DFT results

Calculations on a substitutional P impurity at the O site in monoclinic HfO2 (space group P21/c, #14) (threefold-coordinated O site, charge state +5, P relaxed off-site into an interstitial–vacancy-like configuration) with r²SCAN yield an interatomic distance between P and the closest of the hafnium atoms neighboring it or its unrelaxed position of 2.56 angstrom, a stretching constant k(P–Hf) for the nearest Hf among atoms neighboring P or its starting site of 10.2 eV/Å², a 4th shortest P···O contact distance among O atoms adjacent to P or to its initial position of 2.74 angstrom, a k_stretch(P–O) for the 4th closest O to P among those adjacent to it or to its initial site of -0.1 eV/Å², a distance r(P–Hf) to the 2nd nearest of the Hf atoms adjacent to P or to its site before relaxation of 2.79 angstrom and a k_stretch(P–Hf) for the 2nd nearest Hf neighbouring P or its starting site of 5.9 eV/Å².